1. Na3Ga3GeO8 (R-3m): r2SCAN formation energy -2.02 eV per atom
2. Li2BaGeTeS3 (Cm): r2SCAN+rVV10 energy above hull 31 meV/atom, cohesive energy 3.98 eV/atom, density 3.79 g/cm³, formation energy with spin-orbit coupling -1.325 eV/atom
3. CuCoFeF6 (P42nm): r2SCAN+U magnetic moment 0.22 μB per atom
4. TaNi9Sn2 (P4/mmm): r2SCAN absorption of a small sphere in water (400 to 700 nm) 14 μm²/μm³, absorption of a small sphere in water (700 to 1350 nm) 2.9 μm²/μm³
5. CuSnSbO6 (P42nm): r2SCAN formation energy -1.36 eV per atom
6. UNiAl (P-62m): r2SCAN states at the Fermi level per eV per atom of its element (U 6d) 0.28, states at the Fermi level per eV per atom of its element (U 5f) 0.89, states at the Fermi level per eV per atom of its element (Ni 3d) 0.16, states at the Fermi level per eV per atom of its element (Al 3p) 0.14
7. Li6FeF8 (Immm): r2SCAN+U electron density of states mass 39 m_e, effective density of conduction states at 300 K 6e+21 per cm³, distance to the next conduction band of its spin 0.10 eV, hole density of states mass 25 m_e, effective density of valence states at 300 K 3.2e+21 per cm³, distance to the next valence band of its spin 1.39 eV
8. Y5SiS5 (C2/m): r2SCAN states at the Fermi level per eV per atom of its element (Y 4d) 0.34, states at the Fermi level per eV per atom of its element (Si 3p) 0.092, states at the Fermi level per eV per atom of its element (S 3p) 0.033